formula & space group & theory & shear modulus μ [GPa] & E [GPa] & Poisson ratio & ρ [g/cc] & hydrostatic bulk modulus [GPa] & universal anisotropic index \\
\hline
Ga$_{2}$Ba$_{3}$Si$_{4}$ & C2/m, monoclinic & DFT-r2SCAN & 41.6 & 99.4 & 0.20 & 4.69 & 54.1 & 0.09 \\